PBE predicts that FePt2Ni (space group P4/mmm) (+2% uniaxial strain along [001], other dimensions held) has a density of states within about 0.2 eV of the Fermi level of 0.766 states/eV per atom, a mean Fermi velocity of 3.721 10⁵ m/s, a spin polarisation near the Fermi level of -53.61 % and a largest spin moment on one atom of 3.147 μB.
optB88-vdW predicts that Au₂In (space group P6₃/mmc) has a density of states within about 0.2 eV of the Fermi level of 0.302 states/eV per atom.
LDA predicts that GeAs2S2Te2 (space group I-4m2) (remark: doubtful) has a density of states within about 0.2 eV of the Fermi level of 0.355 states/eV per atom.
PW91 predicts that Cr2GaC MAX phase (space group P63/mmc) (+3% uniaxial strain along [1-100]) has a density of states within about 0.2 eV of the Fermi level of 0.887 states/eV per atom.